First-principles data

[PBEsol] Ga3AsSb2 [Imm2], -0.5% uniaxial strain along [010]: E_strained − E_unstrained = 0.191 meV per atom, uniaxial tensile stress (negative in compression) = -0.442 GPa
[PBEsol+D3(BJ)] ordered ZnIn₀.₅Al₁.₅O₄ [Cm], +2% uniaxial strain along [100], other dimensions held: E_strained − E_unstrained = 4.257 meV per atom, uniaxial tensile stress (negative in compression) = 6.395 GPa
[PBEsol] ordered Ge₀.₅Si₀.₅O₂ [C222₁], +1% biaxial strain in the (010) plane, other dimensions held: E_strained − E_unstrained = 0.426 meV per atom, ⟨σ∥⟩ (tension positive) = 0.444 GPa
[PET-OMat-S (machine-learned potential)] Fe2CoNi [P4/mmm], -1% biaxial strain in the (100) plane: E_strained − E_unstrained = 0.243 meV per atom, ⟨σ∥⟩ (tension positive) = -0.357 GPa
[PET-OMAD-S (machine-learned potential)] ZrSiC₂ [P6₃mc], -3% biaxial strain in the (0001) plane: E_strained − E_unstrained = 22.36 meV per atom, ⟨σ∥⟩ (tension positive) = -9.707 GPa
[LDA] zinc blende GaN, +0.75% uniaxial strain along [111]: E_strained − E_unstrained = 0.650 meV per atom, uniaxial tensile stress (negative in compression) = 2.768 GPa
[PBE] perovskite CdCsF₃, +3.6% shear strain between [001] and [110]: E_strained − E_unstrained = 1.560 meV per atom, shear stress component = 0.733 GPa
[MACE-MPA-0 (machine-learned potential)] Co₃RuSi₈ [Cmmm], -2.25% biaxial strain in the (001) plane, other dimensions held: E_strained − E_unstrained = 18.00 meV per atom, ⟨σ∥⟩ (tension positive) = -10.13 GPa
[Tersoff (force field)] zinc blende Si₀.₅Ge₀.₅ [F-43m], +0.5% biaxial strain in the (001) plane: E_strained − E_unstrained = 0.504 meV per atom, ⟨σ∥⟩ (tension positive) = 0.756 GPa
[LDA] ordered Sn₀.₇₅Si₀.₂₅ [P-4m2], -4.5% biaxial strain in the (100) plane: E_strained − E_unstrained = 39.03 meV per atom, ⟨σ∥⟩ (tension positive) = -4.137 GPa
[PBE+D3(BJ)] TiPBr [P3m1], -1% biaxial strain in the (0001) plane: E_strained − E_unstrained = 2.020 meV per atom, ⟨σ∥⟩ (tension positive) = -1.389 GPa
[PET-OMat-S (machine-learned potential)] Ga₂InLuO₆ [P-3m1], -2% biaxial strain in the (0001) plane: E_strained − E_unstrained = 7.922 meV per atom, ⟨σ∥⟩ (tension positive) = -5.480 GPa
[MACE-MPA-0 (machine-learned potential)] MoGeSi [P4/mmm], +0.75% biaxial strain in the (001) plane: E_strained − E_unstrained = 2.231 meV per atom, ⟨σ∥⟩ (tension positive) = 3.201 GPa
[PBE] ordered Ga₀.₂₅Al₀.₇₅P₀.₂₅Sb₀.₂₅As₀.₅ [Amm2], +1.2% biaxial strain in the (001) plane: E_strained − E_unstrained = 2.163 meV per atom, ⟨σ∥⟩ (tension positive) = 1.186 GPa
[PBEsol] Pb₇S₆Se [C2/m], -1% uniaxial strain along [001]: E_strained − E_unstrained = 0.421 meV per atom, uniaxial tensile stress (negative in compression) = -0.511 GPa
[r²SCAN+D3(BJ)] CuPt-type In₀.₅Ga₀.₅As, +1.5% biaxial strain in the (0001) plane: E_strained − E_unstrained = 4.754 meV per atom, ⟨σ∥⟩ (tension positive) = 1.989 GPa